Simulation summary

1. Au/AlGaAs2(110): r2SCAN with HSE06 band edges (remark: this method failed a lab check: a barrier's change between two contacts on one III–V crystal; this method failed a lab check: a barrier's change between two nitrides or other such compounds on Si or Ge) Schottky barrier height for electrons 1.13 eV, Schottky barrier height for holes 0.60 eV